Calculated properties

| Compound | Space group | System | Functional | Remark | Unit-cell edge length b [angstrom] |
|---|---|---|---|---|---|
| CuSiO3 | Pmn21 | at 1 GPa | PBE+D3(BJ) | doubtful | 4.380 |